Simulation summary

HSE06+BSE gives As2SO5 (Cm) (P = 5 GPa) a binding energy of the lowest direct exciton of 0.411 eV, an energy of the lowest bright exciton of 3.745 eV and a refractive index at 589 nm with excitons of 2.300.
MACE-MPA-0 (machine-learned potential) predicts that beta-diplatinum silicide (+1.12% [0001]/[1-100] shear strain) has an energy relative to the unstrained cell of 0.350 meV/atom and a shear stress of 0.675 GPa.